Simulation summary

DFT-r2SCAN gives a (10-11)-oriented surface of rhombohedral AgInS<sub>2</sub> (R-3m, no. 166) (terminated by half a plane of Ag, with S beneath) an E<sub>surf</sub> of 0.38 J m-2.
r²SCAN+rVV10 predicts that a (112)-oriented surface of tetragonal ordered In<sub>0.5</sub>Al<sub>0.5</sub>Sb (P-4m2, no. 115) (InAlSb<sub>2</sub>-terminated, with InAlSb<sub>2</sub> beneath) has an E<sub>surf</sub> of 0.64 J m-2.
DFT-r2SCAN predicts that the (001) surface of TaRu (P4/mmm) (ending in half a plane of Ru over Ta) has an E<sub>surf</sub> of 2.61 J m-2.
DFT-r2SCAN gives a (010)-oriented surface of orthorhombic ordered Sn<sub>0.5</sub>Ge<sub>0.5</sub>O<sub>2</sub> (Cmmm, no. 65) (O-terminated, with SnGeO<sub>2</sub> beneath) an E<sub>surf</sub> of 1.31 J m-2.
DFT-r2SCAN predicts that a (021)-oriented surface of orthorhombic VS (Cmcm, no. 63) (terminated by half a plane of S, with half a plane of V, half a plane of S and V beneath) has an E<sub>surf</sub> of 1.34 J m-2.
DFT-r2SCAN gives a (001)-oriented surface of orthorhombic Ba<sub>3</sub>Pt<sub>4</sub>Al<sub>4</sub> (Cmcm, no. 63) (terminated by half a plane of Ba, with Pt beneath) an E<sub>surf</sub> of 0.88 J m-2.
r²SCAN+rVV10 predicts that a (010)-oriented surface of orthorhombic Bi<sub>3</sub>GaS<sub>6</sub> (Cmc2<sub>1</sub>, no. 36) (terminated by 2 S, with S and 3 Bi beneath) has an E<sub>surf</sub> of 0.52 J m-2.
DFT-r2SCAN gives a (101)-oriented surface of tetragonal FeNi<sub>4</sub> (I4/m, no. 87) (terminated by half a plane of Fe, with Ni beneath) an E<sub>surf</sub> of 2.61 J m-2.
DFT-r2SCAN gives a (01-12)-oriented surface of rhombohedral NaMn(CN)<sub>3</sub> (R-3, no. 148) (terminated by Na (out of NaC), with N, C (out of NaC) and N beneath) an E<sub>surf</sub> of 0.35 J m-2.
r²SCAN+rVV10 predicts that the (100) surface of Sr2YGaTe5 (Cmc21) (ending in half a plane of Sr2YGaTe5 over Sr2YGaTe5) has an E<sub>surf</sub> of 0.72 J m-2.
DFT-r2SCAN predicts that a (010)-oriented surface of orthorhombic SrCaZnAsP (Cmc2<sub>1</sub>, no. 36) (Sr-terminated, with As beneath) has an E<sub>surf</sub> of 0.86 J m-2.
DFT-r2SCAN gives a (01-15)-oriented surface of rhombohedral YFe<sub>2</sub>O<sub>4</sub> (R-3m, no. 166) (Fe-terminated, with O, O and Y beneath) an E<sub>surf</sub> of 1.09 J m-2.
DFT-r2SCAN predicts that the (112) surface of Ta3B4 (Immm) (ending in B over TaB) has an E<sub>surf</sub> of 2.74 J m-2.
DFT-r2SCAN gives a (110)-oriented surface of B1 ScP (ScP-terminated, with ScP beneath) an E<sub>surf</sub> of 1.68 J m-2.
DFT-r2SCAN gives a (10-13)-oriented surface of hexagonal Ba<sub>3</sub>(BO<sub>3</sub>)As (P6<sub>3</sub>/mmc, no. 194) (terminated by half a plane of As, with BaO<sub>3</sub> beneath) an E<sub>surf</sub> of 0.79 J m-2.
DFT-r2SCAN gives a (001)-oriented surface of tetragonal Rh<sub>2</sub>CrSn (I4/mmm, no. 139) (terminated by half a plane of CrSn, with 2 Rh beneath) an E<sub>surf</sub> of 2.23 J m-2.
DFT-r2SCAN gives a (100)-oriented surface of orthorhombic BaSbF<sub>5</sub> (Pbcm, no. 57) (terminated by 2 F, with Sb beneath) an E<sub>surf</sub> of 0.29 J m-2.
DFT-r2SCAN gives the (021) surface of YNiGa2 (Cmcm) (ending in Y over Ga) an E<sub>surf</sub> of 1.45 J m-2.
r²SCAN+rVV10 gives a (101)-oriented surface of chalcopyrite MgSnAs<sub>2</sub> (I-42d, no. 122) (terminated by half a plane of As, with Mg, As and Sn beneath) an E<sub>surf</sub> of 0.87 J m-2.
DFT-r2SCAN predicts that a (110)-oriented surface of tetragonal Sr<sub>5</sub>Ag<sub>2</sub>Zn (I4/mcm, no. 140) (terminated by half a plane of Sr<sub>2</sub>Zn<sub>2</sub>, with 2 Sr beneath) has an E<sub>surf</sub> of 0.57 J m-2.
DFT-r2SCAN gives the (101) surface of TiNiSi-type LaPtSn (Pnma) (ending in La over LaPt) an E<sub>surf</sub> of 0.87 J m-2.
r²SCAN+U predicts that a (011)-oriented surface of monoclinic MnGe<sub>2</sub>F<sub>6</sub> (P2<sub>1</sub>/c, no. 14) (terminated by half a plane of F, with Ge, half a plane of F and GeF beneath) has an E<sub>surf</sub> of 0.18 J m-2.
r²SCAN+U gives the (10-10) surface of BiCoSeO6 (P-31c) (ending in Co (out of CoSe) over half a plane of O, half a plane of O, Se (out of CoSe) and Bi2O4) an E<sub>surf</sub> of 1.16 J m-2.
r²SCAN+rVV10 gives the (001) surface of BiFeO (P2/c) (ending in O over Fe) an E<sub>surf</sub> of 0.64 J m-2.
DFT-r2SCAN predicts that a (20-1)-oriented surface of monoclinic BiAlS<sub>2</sub> (C2/c, no. 15) (terminated by half a plane of Bi, with S beneath) has an E<sub>surf</sub> of 0.42 J m-2.
DFT-r2SCAN predicts that a (001)-oriented surface of tetragonal Zr<sub>21</sub>S<sub>8</sub> (I4/m, no. 87) (Zr<sub>21</sub>S<sub>8</sub>-terminated, with Zr<sub>21</sub>S<sub>8</sub> beneath) has an E<sub>surf</sub> of 1.66 J m-2.
r²SCAN+rVV10 gives a (010)-oriented surface of orthorhombic ordered In<sub>0.2</sub>Al<sub>0.8</sub>Sb (Imm2, no. 44) (AlSb-terminated, with AlSb and InSb beneath) an E<sub>surf</sub> of 0.75 J m-2.
r²SCAN+rVV10 gives the (001) surface of PbSe (Cmcm) (ending in PbSe over PbSe) an E<sub>surf</sub> of 0.51 J m-2.
r²SCAN+U predicts that the (001) surface of Y2Co(SO4)2(TeO3)2 (P-1) (ending in Y over O) has an E<sub>surf</sub> of 0.81 J m-2.
DFT-r2SCAN gives the (001) surface of Lu2BiO2 (I4/mmm) (ending in half a plane of Bi over Lu) an E<sub>surf</sub> of 0.98 J m-2.
r²SCAN+rVV10 gives a (101)-oriented surface of tetragonal Ba<sub>2</sub>Sb (I4/mmm, no. 139) (terminated by half a plane of Ba, with Ba and Sb beneath) an E<sub>surf</sub> of 0.52 J m-2.
DFT-r2SCAN predicts that a (010)-oriented surface of orthorhombic TlMoO<sub>2</sub>(PO<sub>4</sub>) (Fddd, no. 70) (terminated by 2 O, with 4 O beneath) has an E<sub>surf</sub> of 0.38 J m-2.